DFT results

| Compound | Space group | System | Functional | Remark | Result |
|---|---|---|---|---|---|
| NiAgSe3 | C2/m | (010) surface, 11.6 Å film | GGA-PBEsol | - | DOS within ~0.2 eV of EF 0.662 states/eV per atom |
| Mg2TaPt3 | P4/mmm | - | GGA-PBEsol | - | DOS within ~0.2 eV of EF 0.407 states/eV per atom; GH 84.10 GPa; E_Hill 215.2 GPa; C11 308.2 GPa; C12 77.85 GPa; C13 121.0 GPa |
| LiSnS2 | R-3m | - | GGA-PBEsol | - | DOS within ~0.2 eV of EF 0.334 states/eV per atom; Fermi velocity averaged over the Fermi surface 5.305 10⁵ m/s |
| NiAgAl2 (110) | P4/mmm | 10.2 Å film | r²SCAN | doubtful | DOS within ~0.2 eV of EF 0.324 states/eV per atom |
| SrCuNiP2 | I-4m2 | - | GGA-PBEsol | - | DOS within ~0.2 eV of EF 0.296 states/eV per atom; GH 73.41 GPa; E_Hill 179.1 GPa; C11 210.4 GPa; C12 54.27 GPa; C13 66.38 GPa |
| CaRhPtGa2 | P4/nmm | - | HSE06 | doubtful | DOS within ~0.2 eV of EF 0.272 states/eV per atom |
| Mg2Pd3Zn4 | C2/m | - | r²SCAN | - | DOS within ~0.2 eV of EF 0.280 states/eV per atom |
| YPdGa (001) | Pnma | 15.0 Å film | HSE06 | - | DOS within ~0.2 eV of EF 0.449 states/eV per atom |